First-principles data

a shorted capacitor of polar (Pca21) Hf0.5Zr0.5O2 (001) between Ti-ended TiN(111) electrodes, 8 cation planes thick, ordered alloy, rock-salt TiN strained to fit the film, single domain, polarization counted from cubic fluorite, with Ge in place of all the outermost cations at its top interface, polarized toward the top interface, planes counted from the interface that the polarization points away from
functional: r2SCAN+rVV10
remark: not checked against measurements; an interface reacted
layer-resolved density of states at E_F for cation layer 7: 0.0062 per eV per cation
layer-resolved density of states at E_F for cation layer 8: 0.056 per eV per cation

amorphous Si₄O₅N₂ with one added Mg atom, charge 0, mean over cells' lowest sites
functional: DD-PBE0 on r2SCAN geometries
remark: not checked against measurements; a learned potential made the glass; this method may prefer other sites
formation energy with μ_Mg set to the energy of an isolated Mg atom: -1.85 eV

wurtzite AlN (P6₃mc, hexagonal), complex formed by C replacing N and Zn replacing Al, charge -1, spin 1/2, about C3v symmetry, nucleus: Zn with 3 N at 2.00 Å and 1 C at 2.12 Å, part of the defect, 2.12 Å from the atom with the most spin
functional: hybrid DFT (HSE06)
remark: the isotropic part lacks core polarization
smallest-magnitude principal value of the ⁶⁷Zn hyperfine tensor: -4.07 MHz
middle ⁶⁷Zn A-tensor principal value (ordered by magnitude): -4.07 MHz
⁶⁷Zn HFC tensor eigenvalue of greatest magnitude: 38.7 MHz

alpha-quartz GeO₂ (P3₁21, trigonal), complex formed by Al replacing Ge and Si replacing Ge, charge +1, spin 1, about C1 symmetry, nucleus: O with 1 Si at 1.60 Å and 1 Ge at 1.76 Å, 5.33 Å from the atom with the most spin
functional: PBEsol on HSE06 geometries
¹⁷O A_iso: -0.98 MHz
¹⁷O anisotropic HFCC A_aniso (A∥ = A_iso + 2A_aniso): -7.73 MHz
¹⁷O quadrupole coupling constant: -6.00 MHz
Voronoi spin population of the atom: 0.096 electrons